When tetragonal ZrO2 (biaxial ε∥ = -1.5%, (001) plane) is calculated with DFT (PBE), the strain energy is 9.154 meV per atom and the average in-plane stress (σxx + σyy)/2 (tensile > 0) is -8.249 GPa.